{"formula": "Ta contact to InP (001)", "xc": "DFT-r2SCAN", "interfacial energy σ [J/m2]": -0.629}